DFT results

diamond (carbon)
functional: LCBOP (force field)
energy relative to the C2/m structure: -270.5 meV/atom

hexagonal AsSb [P6₃/mmc, No. 194]
functional: MACE-MPA-0 (machine-learned potential)
remark: doubtful: it includes the strain energy of another functional's geometry
energy relative to the C2/m structure: 112.1 meV/atom